First-principles data

CsOH·2H2O (Pca21), interstitial Li by DD-RSH-CAM (remark: further charges may be stable) -> transition level above valence band (+1/0) 8.33 eV, transition level below conduction band (+1/0) 1.09 eV
W7MoSe16 (P-6m2), Se vacancy, site 6n at 0.5 0.5 0.37 by r²SCAN+rVV10 with HSE06 band edges -> transition level above valence band (0/-1) 1.02 eV, transition level below conduction band (0/-1) 0.46 eV
YLa3O6 (No. 148), V_O, 18f lattice site located at 0.03, 0.21, 0.41 by r²SCAN with HSE06 band edges (remark: further charges may be stable) -> transition level above valence band (+2/+1) 2.94 eV, transition level below conduction band (+2/+1) 2.44 eV, transition level above valence band (+1/0) 4.16 eV, transition level below conduction band (+1/0) 1.22 eV
LaAs2P3 (P21/m), S on P's site, site 2e at 0.28 0.25 0.93 by HSE06 -> transition level above valence band (0/-1) 0.02 eV, transition level below conduction band (0/-1) 0.07 eV